Computed values

Crystal	Space group	System	Theory	Remark	Lattice constant a [Å]	Lattice constant c [Å]	Density [g/cm³]	Mean distance to the nearest neighbour [Å]	Shortest distance from Cd to its first shell of neighbours [Å]	Longest distance from Cd to its first shell of neighbours [Å]	measured
hcp Cd	P63/mmc	at 3 GPa	DFT-r2SCAN	doubtful: the k-mesh, or the interpolation on it, may be too coarse	2.998	5.278	9.090	2.998	2.998	3.156	Cd (distorted hcp, P63/mmc) at ambient pressure: density = 8.64 g/cm³; Cd (hcp, P63/mmc) at ambient pressure: a = 2.98, c = 5.62 Å (298 K)